Computed values

Crystal & Symmetry & Case & Theory & Remark & Result \\
\hline
OsP12Ru2 & P1 & - & B3LYP & - & strong-absorption edge at α = 10 × 10⁴ cm⁻¹ 2.961 eV; R(589 nm) 34.62 %; index of refraction n for 589 nm light 3.859; extinction coefficient k at 589 nm 0.000; index of refraction n for 193 nm light 2.893; extinction coefficient k at 193 nm 3.094 \\
Au11CuSr & P-1 & - & HSE06 hybrid DFT & doubtful & density of states within about 0.4 eV of the Fermi energy 0.207 states/eV per atom \\
trigonal Cl6InNa3 & - & - & r2SCAN+D4 & - & formation energy from the elements -1.87 eV/atom \\
GeO8Zr3 & I-42m & substitutional rhenium on the zirconium site (4-fold site), 8.33% Re & DD-r2SCANH & doubtful: differences from other cells or methods may come from unequal k-meshes, smearings or other settings & largest on-site spin moment 0.573 μ_B \\
CaPtP & P213 & neutral O interstitial, 24-atom cell & HSE06 hybrid DFT & - & density of states within about 0.4 eV of the Fermi energy 0.277 states/eV per atom \\
rock-salt InSe & - & substitutional niobium on the indium site, 1 in 16 & BEEF-vdW & - & density of states within about 0.4 eV of the Fermi energy 0.460 states/eV per atom \\
Li2RaGeSe4 & I-42m & neutral Se vacancy, 32-atom cell & DFT (PBEsol) & - & calculated widest band gap in the vicinity of the Fermi level 1.136 eV; calculated HOMO-LUMO energy gap ΔEHL 1.136 eV \\
Se3Ta & P21/m & 2D sheet, 1 layer & r2SCAN+D3(BJ) & - & work function 5.18 eV \\
Al4Ir2NiRu(110) slab & P4mm & 10.5 Å film & DFT (PBEsol) & - & specific surface energy 2.23 J/m^2 \\
Na2O13Ti6 & C2/m & neutral titanium-on-sodium antisite, 42-atom cell & r2SCAN meta-GGA & doubtful & net spin magnetic moment per cell 3 μ_B \\
Gd2Te3(100) slab & Pnma & 11.9 Å film & DFT (PBEsol) & - & largest on-site spin moment 6.972 μ_B \\
MgGa2 & P63/mmc & (0001) surface, 6.8 Å film & mBEEF & doubtful: the cells may differ in a second way, such as a distortion that only some of them made, so their differences needn't come from the stated change & work function 3.94 eV \\
Pb7SeTe6 & P-1 & - & TASK & - & calculated widest band gap in the vicinity of the Fermi level 1.633 eV; calculated HOMO-LUMO energy gap ΔEHL 1.633 eV \\
CrPd14Ga & P4/mmm & neutral B interstitial, 32-atom cell & DFT (PBEsol) & doubtful & net spin magnetic moment per cell 5.305 μ_B \\
Hf3Zr3GaBi2 & P-62m & (10-10) surface, 19.7 Å film & HSE06 hybrid DFT & - & density of states within about 0.2 eV of the Fermi energy 0.518 states/eV per atom \\
AlRu2Sc3 & P4/mmm & - & DFT (PBEsol) & - & V/N 17.0 Å^3/atom \\
CaF5Mn & C2/c & substitutional cadmium on the calcium site, 1 in 4 & r2SCAN0 & not the ground state; doubtful & calculated widest band gap in the vicinity of the Fermi level 4.117 eV \\
TaVO5 & Pnma & Ge substituting for O (site 3 of 4), 1 in 20 & PBEsol+SOC & doubtful: differences from other cells or methods may come from unequal k-meshes, smearings or other settings & largest on-site spin moment 1.579 μ_B \\
Ag4Au5In2 & Pbam & neutral gold vacancy (next to 8 Ag and 4 Au), 44-atom cell, from the pure elements & DFT-LDA & doubtful: it includes the strain energy of another functional's geometry & ΔEf 1.32 eV \\
Ag4Sn(101) slab & I4/m & 10.6 Å film & HSE06 hybrid DFT & - & calculated bandgap energy 0.00 eV \\
Pd13Tl9 & P-3m1 & neutral Pd vacancy (site 4 of 4), 44-atom cell, Tl-rich & r2SCAN+SOC & doubtful: it includes the strain energy of another functional's geometry & ΔEf 0.02 eV \\
AgBaInSSe2 & Cmcm & - & r2SCAN meta-GGA & - & V/N 25.4 Å^3/atom \\
W2CoPt & I4/mmm & neutral W-on-Pt antisite, 36-atom cell & r2SCAN+rVV10 & - & density of states within about 0.4 eV of the Fermi energy 0.649 states/eV per atom \\
C2Mo2Ta & P4/mbm & - & rSCAN & doubtful: it includes the strain energy of another functional's geometry & formation energy from the elements 0.15 eV/atom \\